Simulation summary

YCrNbO6 (space group Pc)
functional: r2SCAN+U
formation energy: -3.02 eV/atom

gold scandium oxide (AuScO) (space group P-1, #2)
functional: r²SCAN
formation energy: -2.33 eV/atom

yttrium cobalt phosphide (Y2Co12P7) (space group P-6, #174)
functional: r²SCAN
formation energy: -0.73 eV/atom

neodymium zirconium nitride (Nd2Zr3N3) (space group P2/c, #13)
functional: r²SCAN
formation energy: -1.42 eV/atom

Hf3Au8In13 intermetallic (space group R3m, #160)
functional: r²SCAN
formation energy: -0.37 eV/atom

magnesium iron indium oxide (MgFeInO4) (space group P2/m, #10)
functional: r2SCAN+U
formation energy: -2.17 eV/atom

klockmannite CuSe (space group P63/mmc), no spin
functional: r2SCAN+rVV10
formation energy: -0.17 eV/atom
observed: CuSe (α, P63/mmc): formation enthalpy -0.205 eV/atom (298.15 K, direct synthesis calorimetry)

K4AgCuSiF12 (space group Immm, #71)
functional: r2SCAN+U+rVV10
formation energy: -2.76 eV/atom